Calculated properties

Crystal; System; Functional; Remark; net unpaired spin inside the atomic Voronoi polyhedron [electrons]
monoclinic HfO₂; strontium-on-hafnium substitution neighboring a vacant oxygen site, charge +1, spin 1/2, on the O site with 3 Hf at a mean 2.08 Å, about C1 symmetry, nucleus: Sr with 7 O at 2.29 to 3.08 Å, part of the defect, 2.34 Å from the atom with the most spin; r2SCAN on HSE06 geometries; this charge is never the stable one; 0.010